Calculated properties

La2AuAl7 (P-4m2, tetragonal) was studied in OFR2, where its formation energy equals -0.51 eV/atom.

LaYGeSe (R3m) was studied in DFT-r2SCAN, where its density of states within about 0.2 eV of the Fermi level equals 0.180 states/eV per atom, its mean Fermi velocity equals 3.751 10⁵ m/s, its Drude plasma energy (mean over directions) equals 1.517 eV, its Drude plasma energy (in the basal plane) equals 1.571 eV, its Drude plasma energy (along c) equals 1.403 eV and its resistivity times mean free path, ρλ (mean over directions) equals 96.14 10⁻¹⁶ Ω m².

Within DFT-PBEsol, VPd2Zn (Cmmm) is found to have a density of states within about 0.4 eV of the Fermi level of 0.664 states/eV per atom.

Within SevenNet-0 (machine-learned potential), Hf2NiSi2 (Immm, orthorhombic) (using the Hf2PdSi2 cell parameters) is found to have a lowest optical phonon at the zone centre (negative if imaginary) of 71.90 cm⁻¹.